First-principles data

When AgHg2AlTe4 (I-42m) is calculated with HSEsol, the calculated direct band gap is 0.94 eV, the calculated energy gap including spin-orbit interaction is 0.67 eV, the density ρ is 6.83 g/cm3 and the energy relative to the most stable decomposition products is 3 meV per atom. When SnTe (Pnma) is calculated with HSE, the calculated direct band gap is 0.72 eV. When SnTe (rock-salt, Fm-3m) is measured, the band gap is 0.3 eV (0 K, direct). We ran HSE on Ba4In6O13 (Iba2) and found that its calculated direct band gap is 1.65 eV. When calcium metatantalate (CaTa2O6) (Pnma) is calculated with HSE, the calculated direct band gap is 5.15 eV.